DFT results

Formula	Space group	Functional	Result
Sr2ScGaO5	Ima2	r2SCAN meta-GGA	c-axis hole effective mass 0.50 m0; b-axis hole effective mass 1.1 m0
Sc₂Sr₃O₅Se	#123	HSE06 hybrid DFT	theoretical minimum direct energy gap 4.27 eV; theoretical fundamental gap including spin–orbit effects 4.13 eV
VAlCa₂O₆	#12	r2SCAN shifted to the HSE06 gap	refractive index (589 nm, 3° from c) 2.52; n (E ∥ b, λ = 589 nm) 2.53; refractive index at 589 nm nearly parallel to a* 2.53
apatite-type calcium fluorovanadate	-	r2SCAN meta-GGA	heat of formation -3.21 eV per atom
MoLi₂KF₆	#5	r2SCAN+U	heat of formation -3.00 eV per atom
ZnTi₂ZrN	#123	r2SCAN meta-GGA	ρ × λ (worst axis) 19.9 ×10⁻¹⁶ Ω m²; current spin polarization -55 %
YMgRhIn3	Pmma	r2SCAN meta-GGA	imaginary dielectric function ε_2 (interband only) at 3 eV 13; imaginary dielectric function ε_2 (interband only) at 5 eV 6.7
AgCu₃	#63	r2SCAN meta-GGA	3d-projected electron count per Cu site in the occupied bands 9.8; occupied Cu 3d band center relative to the Fermi level -2.78 eV; 4d-projected electron count per Ag site in the occupied bands 9.8; occupied Ag 4d band center relative to the Fermi level -5.35 eV